Calculated properties

PBEsol+DMFT gives neutral V_Ba in Ba2CaRuO6 (barium calcium ruthenium oxide) (I4/m) (30 atoms per supercell) (remark: not the ground state) a largest lasting magnetic moment of any d shell in the paramagnetic regime of 1.564 Bohr magnetons and a maximum equal-time d-shell moment of 2.134 Bohr magnetons. HSE06 hybrid DFT predicts that S_Se in ordered CaSe0.25Te0.75 (Cmmm) (1-in-4 replacement) has a calculated maximum bandgap in the neighbourhood of the Fermi energy of 2.303 eV and a calculated E_gap (HOMO-LUMO) of 2.303 eV. MACE-MPA-0 (machine-learned potential) gives a (100)-oriented actinium oxychloride surface (P4/nmm) (6.3 Å thick film) a γ_surf of 0.71 J/m2. OFR2 gives Bi_Ge (site 10 of 12) in ordered Sn0.25Ge0.75 (Cm) (1-in-36 replacement) (remark: doubtful: it includes the strain energy of another functional's geometry) a ΔE_sub of 0.83 eV. HSE03 predicts that the (100) surface of Mg3Zn2 (Immm) (6.6 Å film) (remark: doubtful) has a near-Fermi-level density of states (DOS, window half-width ≈ 0.2 eV) of 0.394 states/eV per atom. DFT-LDA gives a (11-20)-oriented MgCd2SSe2 surface (P3m1) (9.7 Å thick film) (remark: doubtful: it includes the strain energy of another functional's geometry) a γ_surf of 0.80 J/m2. DFT (PBEsol) gives Ni_Fe in NpFe2Si2 (neptunium iron silicide) (I4/mmm) (1-in-10 replacement) a lattice parameter along the a axis of 3.890 Å, a lattice parameter c of 9.377 Å, an average nearest-neighbor distance at the 4-coordinate dopant site of 2.261 Å and a relative change in volume per atom of 0.155 %. DFT (PBEsol) predicts that SrSnTeO6 (P312) has a me* of 0.42 m_e. HSE06 hybrid DFT gives neutral V_In (site 3 of 3) in In3GaAl3P7 (indium gallium aluminum phosphide) (Imm2) (28 atoms per supercell) a calculated maximum bandgap in the neighbourhood of the Fermi energy of 1.357 eV and a calculated E_gap (HOMO-LUMO) of 0.000 eV. rVV10 gives a two-dimensional (2D) nanosheet of USeO5 (P21/m) (layer count 1) an electron affinity χ of 5.29 eV. PET-MAD-S 1.6 (machine-learned potential) predicts that neutral V_N (site 1 of 3) in Ta4Nb4CN3 (P3m1) (vs. pure elements, 48 atoms/cell) has a ΔEf of 2.88 eV. LDA+U predicts that Pt_Mn in Ba3Mn2WO9 (barium manganese tungsten oxide) (P-3m1) (1-in-4 replacement) has a total magnetization of the cell of 12.99 Bohr magnetons and a maximum local spin moment of 4.401 Bohr magnetons. OFR2 gives neutral V_Pt in intermetallic MnFePtNi (Imm2) (vs. pure elements, 32 atoms/cell) (remark: doubtful: it includes the strain energy of another functional's geometry) a ΔEf of 2.23 eV. DFT (PBEsol) predicts that Hf2NbB6 (hafnium niobium boride) (P6/mmm) has a near-Fermi-level density of states (DOS, window half-width ≈ 0.4 eV) of 0.211 states/eV per atom, a Hill-averaged shear modulus GH of 235.5 GPa, an aggregate Young's modulus Y (VRH) of 550.8 GPa, a C11 of 609.7 GPa, a C12 of 88.23 GPa and a C13 of 165.5 GPa. DFT (PBEsol) predicts that La3MnGaS7 (lanthanum manganese gallium sulfide) (P63) (remark: not the ground state) has a maximum local spin moment of 4.177 Bohr magnetons. r2SCAN meta-GGA gives a (010) slab of CaIrO4 (calcium iridium oxide) (P21/c) (7.7 Å thick film) a magnetic moment of 0.17 μB per atom.